Calculated properties

compound, space group, system, method, HSE06+MBD lattice energy [kJ mol⁻¹]
hexagonal AsF5, P6_3/mmc, "scheme: MBD, parts: molecules", HSE06+MBD, 28.7